DFT results

[MACE-MPA-0 (machine-learned potential)] Cu7Pb in I4/mmm: VRH shear modulus G = 27.82 GPa, modulus of elasticity (Hill average) = 76.63 GPa, elastic stiffness c11 = 137.4 GPa, elastic stiffness c12 = 80.13 GPa, elastic stiffness c13 = 96.40 GPa, elastic stiffness c33 = 116.2 GPa
[SevenNet-l3i5 (machine-learned potential)] Ba3Fe2PbO9 in P-3m1 (remark: not the ground state): VRH shear modulus G = 55.27 GPa, modulus of elasticity (Hill average) = 143.0 GPa, elastic stiffness c11 = 194.9 GPa, elastic stiffness c12 = 80.52 GPa, elastic stiffness c13 = 73.64 GPa, elastic stiffness c33 = 196.2 GPa
[r2SCAN] Cs₂YScSe₄ in P3̄m1, in the unit cell of Cs₂YScS₄: VRH shear modulus G = 31.56 GPa, modulus of elasticity (Hill average) = 81.49 GPa, elastic stiffness c11 = 93.90 GPa, elastic stiffness c12 = 44.56 GPa, elastic stiffness c13 = 47.85 GPa
[LDA] AgNCO in Cmcm: VRH shear modulus G = 6.57 GPa, modulus of elasticity (Hill average) = 18.61 GPa, Hill-averaged Poisson ratio = 0.416
[PET-OMat-S (machine-learned potential)] Sr₃Mg₄La in P4/mmm: VRH shear modulus G = 14.02 GPa, modulus of elasticity (Hill average) = 34.56 GPa, elastic stiffness c11 = 31.72 GPa, elastic stiffness c12 = 18.33 GPa, elastic stiffness c13 = 15.69 GPa, elastic stiffness c33 = 31.13 GPa
[PET-MAD-S 1.6+D3(BJ) (machine-learned potential)] LiGaS2 in I-42d: VRH shear modulus G = 23.96 GPa, modulus of elasticity (Hill average) = 61.77 GPa, elastic stiffness c11 = 68.96 GPa, elastic stiffness c12 = 32.58 GPa, elastic stiffness c13 = 42.09 GPa, elastic stiffness c33 = 68.23 GPa
[SOGGA11] ordered In₀.₂Al₀.₈P₀.₈As₀.₂ in Imm2: VRH shear modulus G = 34.13 GPa, modulus of elasticity (Hill average) = 89.81 GPa, Hill-averaged Poisson ratio = 0.316, Vickers hardness (empirical model) = 5.154 GPa, longitudinal acoustic velocity (polycrystalline average) = 6.296 km/s
[EAM (force field)] Fe2NiPt in P4/mmm: VRH shear modulus G = 41.86 GPa, modulus of elasticity (Hill average) = 116.2 GPa, elastic stiffness c11 = 184.0 GPa, elastic stiffness c12 = 168.5 GPa, elastic stiffness c13 = 161.1 GPa, elastic stiffness c33 = 212.9 GPa